First-principles data

Crystal, System, Theory, Remark, Result
bare (010) face of beta-Ga₂O₃, "F atom (bonded to Mo; F-Mo 1.86 Å) of intact adsorbed MoF6, coverage 0.73 × 10¹⁴ cm⁻²", r²SCAN ΔSCF on r²SCAN+rVV10 geometries, "not checked against measurements; the surface is metastable, as it has a lower form; partly dissociated, with a bond stretched by over 18%; at best metastable, as a reacted form is lower; a bond of the surface opens; less sure, as electrons probably drifted into a level that the hole pulls down", F 1s binding energy shift relative to F bonded to Mo in gas-phase MoF₆ -3.24 eV; final-state term of ΔBE(F 1s) vs. gas-phase MoF₆ (reference F bonded to Mo) -1.33 eV
bare hexagonal La2O3(0001), "F atom (bonded to Mo, and to La of the surface) of intact adsorbed MoF6, coverage 0.83 per nm²", PBEsol ΔSCF on r²SCAN+rVV10 geometries, "not checked against measurements; partly dissociated, with a bond stretched by over 18%; at best metastable, as a reacted form is lower; a bond of the surface opens; a little less sure, as it converged slowly", F 1s binding energy shift relative to F bonded to Mo in gas-phase MoF₆ -3.91 eV
clean monoclinic ZrO₂(1̄11) slab, "F atom (in C4F4; bonded to C; F-C 1.30 Å) of reacted hexafluorobutadiene (split into C4F4 (on O and Zr) and 2 × F (on Zr)), coverage 0.75 × 10¹⁴ cm⁻²", HSE06 ΔSCF on r²SCAN+rVV10 geometries, not checked against measurements; other products may be lower, shift in F 1s binding energy relative to F–C in gaseous C₄F₆ at 1.31 Å bond length -1.41 eV
bare (101̄0) face of GaN, "F atom (in C5HF6O2; bonded to C, and to Ga of the surface) of reacted hexafluoroacetylacetone (enol) (split into C5HF6O2 (on Ga and N) and H (on N)), coverage 1.01 × 10¹⁴ cm⁻²", PBEsol ΔSCF on r²SCAN+rVV10 geometries, not checked against measurements; other products may be lower, "F 1s chemical shift relative to F bonded to C in gas-phase Hhfac, mean over 3 alike atoms -2.01 eV"